Computed values

Ni$_{2}$B in I4/mcm, no. 140 was studied in DFT (PBEsol) (remark: without LO-TO splitting), where its highest phonon wavenumber at q = 0 (without LO–TO splitting) equals 501 cm^-1.